Computed values

| compound | space group | system | functional | remark | result |
|---|---|---|---|---|---|
| the reaction CHCH2CHC* → CCH2CHC* + H* on Rh(211) | - | - | harmonic transition-state theory on rev-vdW-DF2 | this method missed its lab check on barriers | log10 of the forward rate constant in s⁻¹ at 200 °C 9.2; log10 of the forward rate constant in s⁻¹ at 300 °C 9.9; log10 of the forward rate constant in s⁻¹ at 400 °C 10.4; log10 of the reverse rate coefficient in s⁻¹ per surface site at 300 °C, for unit coverages of the reacting species 5.3 |
| bare TiN(100) surface | - | reaction Ru(tmm)(CO)3 → Ru(tmm)(CO)2* + CO* (Ru(tmm)(CO)3 = tricarbonyl(trimethylenemethane)ruthenium) at a full inhibitor layer of methanethiol (bound by MeSH → CH3S* + ½ H2; 6.2 per nm²), 1.78 nm² supercell | rev-vdW-DF2//r2SCAN+rVV10 | not checked against measurements | reaction energy to the adsorbed products, relative to the separated reactants 1.14 eV |
| In-Ga-Zn oxide (amorphous, 1:2:1 metal atomic ratio) | - | Zn atom (bonded to 4 O and 1 H; to 4 O without the defect; 2.05 Å from the defect) at interstitial H (charge -1; as H on metal; nearest metals Ga at 1.6 Å, Zn at 2.1 Å, Ga at 2.7 Å, Ga at 3.1 Å and Ga at 3.2 Å) | LAK on r2SCAN geometries | such values missed their lab check; a learned potential made the glass; usually not the lowest form at this charge; includes a lasting rearrangement of the glass | ⁶⁷Zn C_Q 30.6 MHz |
| hydroxylated monoclinic ZrO2(-111), with 4.5 bridging OH per nm² | - | Cl atom (bonded to Zr of the surface) of reacted Cl2 (split into Cl (on Zr) and ClHO (with OH from the slab, on Zr)), coverage 0.75 per nm² | r2SCAN ΔSCF on r2SCAN+rVV10 geometries | its lab check passed, but had no case like this; other products may be lower | Cl 2p3/2 binding energy (referenced to the vacuum level of the adsorbate-free surface, calibrated to one measured line) 202.60 eV |
| single Mo adatom on Cu(111) with 0.25 ML Sn substituted into the top layer | - | - | r2SCAN+rVV10 | this method missed its lab check on metal adatoms; functionals disagree on its spin; the added element's arrangement is assumed | adatom adsorption energy E_ads (gas-phase atom as zero, negative if bound) -2.712 eV |
| the reaction CH2CCH* → CHCCH* + H* on Ni/Si-terminated NiSi(111) | - | - | harmonic transition-state theory on optB88-vdW//rev-vdW-DF2 | the same calculation in rev-vdW-DF2 missed its lab check on barriers | log10 of the forward rate constant in s⁻¹ at 200 °C 0.8; log10 of the forward rate constant in s⁻¹ at 300 °C 2.9; log10 of the forward rate constant in s⁻¹ at 400 °C 4.4; log10 of the reverse rate coefficient in s⁻¹ per surface site at 300 °C, for unit coverages of the reacting species 1.5 |
| aqueous conversion of [TiO(C3H2O4)(OH)2]²⁻ (distorted square pyramidal, singlet, ligand bound by 2 carboxyl O) to [Ti(C3H2O4)(OH)4]²⁻ (trigonal bipyramidal, singlet, ligand bound by 1 carboxyl O) | - | balanced by liquid water; ligand, in any protonation state: malonate | PBE0-D3(BJ)/SMD//B3LYP-D4 with no outer waters | not checked against measurements | ΔG⦵ at 25 °C 20.0 kJ/mol |
| amorphous Ga-Zn mixed oxide with a molar Ga-to-Zn ratio of 1:5 | - | Ga atom (bonded to 4 O; 3.37 Å from the defect) at interstitial H (charge -1; as H on metal; nearest metals Zn at 1.6 Å, Zn at 2.7 Å, Zn at 2.8 Å, Zn at 3.0 Å and Zn at 3.2 Å) | LAK on r2SCAN geometries | such values missed their lab check; a learned potential made the glass; usually not the lowest form at this charge; includes a lasting rearrangement of the glass | NQCC C_Q for Ga-71 15.7 MHz |
| amorphous-phase InGaZnO4 | - | Ga atom (bonded to 5 O at 1.84 to 2.16 Å), pristine, quenched model 6 | LAK on r2SCAN geometries | such values missed their lab check; a learned potential made the glass | NQCC C_Q for Ga-71 -23.3 MHz |
| amorphous Si2N2O with 1.7 NH2, 3.4 OH and 3.4 NH per nm² | - | reaction Mo(CO)6 → Mo(CO)5* + CO, 1.18 nm² cell | rev-vdW-DF2//r2SCAN+rVV10 | not checked against measurements; its edge-sharing tetrahedra may be unusually reactive; one patch of a glass that a learned potential made; the slab has a lower form | reaction energy to the adsorbed products, relative to the separated reactants 0.31 eV; energy of the separated products relative to the separated reactants 0.44 eV; energy of desorption of the volatile product 0.13 eV |
| Ca_i in amorphous Al2O3 | - | charge state +2, E_F at midgap, averaged over the lowest-energy site of each cell | PBEsol on r2SCAN geometries | not checked against measurements; a learned potential made the glass; the glass settled further in some cells | formation energy in the Ca-rich limit (bulk Ca reference) -3.26 eV; solution energy relative to an isolated Ca atom -5.37 eV |
| 4H-SiC(0001), with one OH on each top Si atom | - | N atom (in C5H9N2, which has no bond to the surface; bonded to 3 C; one of 2 alike) of reacted 1,3-dimethylimidazol-2-ylidene (turned into C5H9N2 (with H from the slab, with no bond to the surface)), coverage 1.02 per nm² | r2SCAN ΔSCF on r2SCAN+rVV10 geometries | not checked against measurements; an idealized termination; other products may be lower; less sure, as electrons probably drifted into a level that the hole pulls down | core-level N 1s binding-energy shift (relative to N bonded to 3 C in gaseous IMe) 1.75 eV; final-state (screening) part of the N 1s shift (relative to N bonded to 3 C in gaseous IMe) -1.01 eV |
| monoclinic HfO2(010) slab contacted on both sides by TiN(001), with a surplus of 3.7 O atoms nm⁻² | - | O atom (bonded to 1 Ti at 2.08 Å and 3 Hf at 2.19 to 2.25 Å; 2.8 Å from the defect's centre; 2.1 Å into the monoclinic HfO2(010) from the electrode's outer plane) at an O vacancy (2.0 Å into the monoclinic HfO2(010) from the electrode's outer plane) in a stack | PBEsol ΔSCF on r2SCAN geometries | atoms' shifts narrowly missed their lab check; one small model of the interface; includes a wider rearrangement of the stack; atoms move off their sites; the defect has rebonded away from its first site; the oxide's binding energies are probably too high | oxygen 1s photoelectron binding energy E_b below the Fermi level, calibrated to one experimental reference line 530.76 eV |
| host Hf-O bond close to the interface of an amorphous HfO2 film on amorphous In2O3 | - | 2.0 Å into the amorphous HfO2 from interface 1, total charge 0, reaction: among the atoms of Hf-O + HF, a step that breaks In-O, In-O, In-O, In-O, In-O, Hf-O, Hf-O, Hf-F, Hf-O, Hf-O and Hf-F and forms In-O, In-O, In-O, In-O, Hf-O, Hf-O, Hf-F, Hf-F, Hf-O and Hf-O | r2SCAN+rVV10 | one path at one site in one model; a more direct path may be much lower; may include a change elsewhere in the stack; not checked against measurements | E_TS − E(site⁰) − E(HF, gas) 0.12 eV |
| gaseous Ti(CH2tBu)(NMe2)3 | - | - | PBE0-D3(BJ) | - | permanent electric dipole moment 1.67 D; ε_HOMO -6.12 eV; computed HOMO–LUMO gap 5.59 eV; ZPE correction to the electronic energy 1032.6 kJ/mol; standard molar entropy at 298 K 649 J/(mol K); harmonic vibrational frequency of the most intense IR band 2975 cm-1 |
| Al/Ir-terminated IrAl(110) surface with adsorbed Al(N(CH3)2)2Cl | - | - | r2SCAN+rVV10//rev-vdW-DF2 | the same calculation in rev-vdW-DF2 missed its lab check on binding energies | G_ads (harmonic), 10 Pa, 200 °C -1.59 eV; G_ads (harmonic), 10 Pa, 300 °C -1.27 eV; G_ads (harmonic), 10 Pa, 400 °C -0.96 eV |
| gaseous AlCpH⁻ | - | singlet, rearranged, anion of: (cyclopentadienyl)hydridoaluminium | ωB97X-D3(BJ) | - | zero point energy (ZPE) 2.379 eV |
| transfer of CH3 from adsorbed Al(CH3) to the Al/Sc-terminated Al3Sc(111) surface, leaving Al* | - | - | rev-vdW-DF2 | this method puts whole depositions too far uphill | ΔE_rxn (species adsorbed separately) 0.27 eV |
| WSi2 | I4/mmm | Co in solid solution, chemical potentials bounded by the elemental phases or spontaneous vacancy formation, competing compounds not considered | PBEsol on r2SCAN geometries | not checked against measurements; may not be converged with the cell's size; the lone guest isn't fully relaxed; this route is in doubt | W-rich equilibrium activation enthalpy of interstitial diffusion, with its most stable site as the zero of energy 4.43 eV; Si-rich equilibrium activation enthalpy of interstitial diffusion, with its most stable site as the zero of energy 5.64 eV |
| unsupported (110) thin film of polar orthorhombic HfO2 (space group Pmn21) with a thickness of 2 metal-atom layers | - | clean slab, indexed to a 3.4 × 5.1 × 3.8 Å bulk cell | r2SCAN+rVV10 | not checked against measurements | mean cation–anion bond length in cation layer 1 (numbered from the surface, average of the two faces) 2.110 Å |
| O-precovered Ru(0001) (0.25 ML, hcp sites, 2×2) | - | Ta atom (bonded to 5 Cl, and to O of the surface) of intact adsorbed TaCl5, 0.99 nm⁻² coverage | r2SCAN on r2SCAN+rVV10 geometries | - | initial-state Bader charge of Ta (no core hole) 2.36 e; QTAIM charge of Ta in the presence of the core hole, including the hole's charge 1.89 e; adsorbate's uptake of Bader electrons in response to core ionisation (overstates the charge transfer) 1.17 |
| ScAl | Pm-3m | aluminum self-interstitial (Al_i) | r2SCAN meta-GGA | not checked against measurements | effective E_f of the defect in stoichiometric material at 300 °C 3.30 eV |
| amorphous Si:H at 10 at.% H concentration (cell composition H12Si108) | - | one Ar atom, site of lowest insertion energy in one supercell, nearest atom of the unperturbed glass 2.48 Å from its center, tightest contact Ar–H 2.63 Å, thermal motion neglected | r2SCAN+rVV10 | a learned potential made the glass | Bader atomic charge Q(Ar) -0.03 e; largest single-atom displacement of the glass network 0.18 Å; E_strain (glass) 0.03 eV |
| crystalline SiO2 in the α-cristobalite form, (101) face, with 4.9 F atoms/nm² | - | ligand transfer F* + BBr3 → Br* + BFBr2, which hands Br to a top Si atom (originally bonded to 3 O and 1 F), 1.63 nm² surface cell | ωB97M-V//r2SCAN+rVV10 with a CCSD(T) cluster correction | r2SCAN+rVV10 missed its lab check on barriers | ΔE‡ relative to the adsorbed state 1.59 eV; E_TS − E_separated reactants 1.21 eV; energy barrier of the back reaction from the adsorbed products 1.59 eV; overall barrier including desorption (largest rise from any state to a later one) 1.59 eV |